Compound; Case; Theory; Remark; Reverse activation energy relative to the separately adsorbed products [eV]
reaction Ru(dmpd)* → Ru* + dmpd* on Ru(10-15) precovered with 13.3 O per nm²; 1.35 nm² cell, dmpd: 2,4-dimethylpentadienyl; optB88-vdW//rev-vdW-DF2; "the same calculation in rev-vdW-DF2 missed its lab check on clean surfaces' barriers; the layer rearranges into a higher form than its reference, and a lower one may exist; the surface itself rearranges; the search may have missed a lower arrangement of the layer; only an estimate, as no saddle converged"; 2.01